DFT results

We ran r²SCAN on an In atom (with a share of the trapped electrons; neighbours O at 2.08, 2.11, 2.14 and 2.15 Å; nearest metal In at 2.96 Å; 1.88 Å from the defect) at an O vacancy (charge 0; the missing O was bonded to 3 In; nearest metals In at 1.7 Å, In at 1.9 Å, In at 2.0 Å, Zn at 3.1 Å and Zn at 3.4 Å) in amorphous InGaZnO4 of low density (4.75 g/cm³) (remark: such values missed their lab check, which had only other elements; a learned potential made the glass) and found that its ¹¹⁵In NMR quadrupolar coupling parameter C_Q is 124 MHz and its electric field gradient asymmetry parameter is 0.61.